Calculated properties

With DFT (r2SCAN), we obtain for the Ru<sub>2</sub>VIn (211) surface (Fm-3m, No. 225) a surface energy of 2.30 J/m2.
Calculations on the Zr<sub>5</sub>BN<sub>4</sub> (31-2) surface (C2/m, No. 12) with DFT (r2SCAN) yield a surface energy of 1.59 J/m2.
Calculations on the (041) surface of TiFe5 (Cmmm) with DFT (r2SCAN) yield a surface energy of 2.53 J/m2.
Calculations on the (107) surface of Ca4Mg3 (I4/mmm) with DFT (r2SCAN) yield a surface energy of 0.61 J/m2.